When one scandium atom replacing aluminum in the outermost plane of the aluminum-terminated (110) face of gamma-TiAl (indices of the four-atom cell) is calculated with BEEF-vdW on rescaled rev-vdW-DF2 geometries (remark: the same calculation in rev-vdW-DF2 missed its lab check on pure metals), the E_sub (Sc replacing Al, solid Sc and Al as references) is 0.19 eV and the segregation energy relative to the equivalent site 5.5 Å below the surface (negative if this site is favored) is -1.37 eV.
We ran rev-vdW-DF2 on W-substituted NiAl(100) (Al-terminated, one Al → W, site depth 2.9 Å) (remark: this method missed its lab check on pure metals; the clean slab may be magnetic) and found that its E_sub (W replacing Al, solid W and Al as references) is 2.32 eV.
We ran RPBE on rescaled rev-vdW-DF2 geometries on Mg_Ti in Ti5Si3(0001) (Si/Ti-terminated, site depth 5.1 Å) (remark: the same calculation in rev-vdW-DF2 missed its lab check on pure metals) and found that its E_sub (Mg replacing Ti, solid Mg and Ti as references) is 1.34 eV.
When a single hydrogen solute atom on a substitutional site 4.2 Å below the (0001) surface of ruthenium (H sits at the side of the vacancy, whose formation is included) is calculated with rev-vdW-DF2 (remark: this method missed its lab check on pure metals), the E_subst(H_Ru) relative to ½ H2(g) and Ru(s) is 2.61 eV.
We ran DFT (r2SCAN) on substitutional antimony on an tungsten site in a-Ru46W28N26 (mean over sites) (remark: not checked against measurements; a learned potential made the glass; only 2 sites gave a value) and found that its E_sub (vs. bulk Sb and bulk W) is 2.26 eV.
We ran RPBE on r2SCAN geometries on P on Mo's site in amorphous Mo2C (mean over sites) (remark: not checked against measurements; a learned potential made the glass) and found that its E_sub (vs. bulk P and bulk Mo) is -0.30 eV.
We ran DFT (r2SCAN) on substitutional titanium on an ruthenium site in a-Ru50Ti50 (mean over sites) (remark: not checked against measurements; a learned potential made the glass) and found that its E_sub (vs. bulk Ti and bulk Ru) is 0.20 eV.
When Mo/Si-terminated tetragonal MoSi2(110) with one Mo atom at 0.1 Å depth replaced by Pd is calculated with RPBE on rescaled rev-vdW-DF2 geometries (remark: the same calculation in rev-vdW-DF2 missed its lab check on pure metals), the E_sub (Pd replacing Mo, solid Pd and Mo as references) is -0.80 eV and the segregation energy relative to the equivalent site 4.6 Å below the surface (negative if this site is favored) is -2.86 eV.
When substitutional Sc on the Ni site 0.7 Å below the Ni-terminated δ-Ni2Si(100) surface (axes b < a < c, Sc relaxes off the site) is calculated with BEEF-vdW on rescaled rev-vdW-DF2 geometries (remark: the same calculation in rev-vdW-DF2 missed its lab check on pure metals; the clean slab may be magnetic; run without spin, though it may be magnetic), the substitution energy ΔE_sub (Sc source: solid Sc, Ni sink: bulk ferromagnetic Ni) is -0.19 eV.
We ran RPBE on r2SCAN geometries on substitutional antimony on an ruthenium site in a-Ru70Ta30 (mean over sites) (remark: not checked against measurements; a learned potential made the glass) and found that its E_sub (vs. bulk Sb and bulk Ru) is 0.61 eV.
When H in place of one Si atom in the top plane of the Co/Si-terminated CoSi2(110) surface (H sits at the side of the vacancy, whose formation is included) is calculated with rev-vdW-DF2 (remark: this method missed its lab check on pure metals; metastable, as the impurity lies lower away from the site), the E_subst(H_Si) relative to ½ H2(g) and Si(s) is 1.23 eV and the segregation energy relative to the equivalent site 3.8 Å below the surface (negative if this site is favored) is -0.80 eV.
We ran rev-vdW-DF2 on a single Ta_Ni substitutional defect in the first atomic layer of ferromagnetic Ni(100) (remark: this method missed its lab check on pure metals) and found that its substitution energy ΔE_sub (Ta source: solid Ta, Ni sink: bulk ferromagnetic Ni) is -0.73 eV and its segregation energy relative to the equivalent site 5.2 Å below the surface (negative if this site is favored) is 0.28 eV.
When substitutional Ru on a top-layer Si site of the Si/Ti-terminated C54 TiSi2(131) surface (axes a < b < c) is calculated with BEEF-vdW on rescaled rev-vdW-DF2 geometries (remark: the same calculation in rev-vdW-DF2 missed its lab check on pure metals), the E_sub (Ru replacing Si, solid Ru and Si as references) is 0.89 eV and the segregation energy relative to the equivalent site 4.6 Å below the surface (negative if this site is favored) is -0.49 eV.
When a single Sn-for-N substitution in the top atomic plane of a TiN(100) slab (Sn relaxes off the site) is calculated with r2SCAN+rVV10 on rescaled rev-vdW-DF2 geometries (remark: the same calculation in rev-vdW-DF2 missed its lab check on pure metals), the substitution energy (Sn taken from solid α-Sn, N returned to gaseous NH3 minus 3/2 H2) is 1.79 eV and the segregation energy relative to the equivalent site 4.3 Å below the surface (negative if this site is favored) is -9.63 eV.
We ran PBEsol on r2SCAN geometries on substitutional hafnium on an palladium site in a-Pd80Si20 (mean over sites) (remark: not checked against measurements; a learned potential made the glass) and found that its E_sub (vs. bulk Hf and bulk Pd) is -1.54 eV.
When a single palladium solute atom on a substitutional site 4.5 Å below the (0001) surface of titanium is calculated with rev-vdW-DF2 (remark: this method missed its lab check on pure metals; magnetic, but relaxed without spin), the E_sub (Pd replacing Ti, solid Pd and Ti as references) is -1.00 eV.